Simulation summary

a free-standing (001) film of 8 cation layers cut from monoclinic (P21/c) Hf0.5Zr0.5O2, Hf and Zr in alternate planes, bare by r2SCAN+rVV10 (remark: not checked against measurements) → surface stress along the cell's 5.11 Å edge (positive if tensile) 2.92 N/m, surface stress perpendicular to the cell's 5.11 Å edge (positive if tensile) 4.20 N/m, magnitude of the shear surface stress along the cell's 5.11 Å edge 5.46 N/m